DFT results

YLu5WO12 (space group P1) by PET-OMAD-S (machine-learned potential) => mean atomic volume 13.0 A^3/atom
tetragonal Cd2SnSiAs4 (space group I-4, No. 82) by HISS => me* 0.07 m_0
rhombohedral CsRbPtH2 (space group R3m, No. 160) by DFT (LDA) (remark: without LO-TO splitting) => highest optical phonon frequency at Γ 2060 cm^-1
hexagonal TiAgAl (space group P6_3/mmc, No. 194) by PET-OMat-S (machine-learned potential) => Hill-averaged shear modulus GH 54.33 GPa, polycrystalline Young's modulus (Hill) 139.3 GPa, C11 208.0 GPa, C12 77.46 GPa, C13 61.99 GPa, C33 153.7 GPa